BiSbTe$_3$ (P2$_1$/m, No. 11)
functional: HSE
remark: doubtful: it includes the strain energy of another functional's geometry
energy relative to the P2/m ordering: -2.696 meV atom⁻¹

Ge$_3$SiO$_8$ (C2/m, No. 12)
functional: HSE03
remark: doubtful: it includes the strain energy of another functional's geometry
energy relative to the P2/m ordering: -3.245 meV atom⁻¹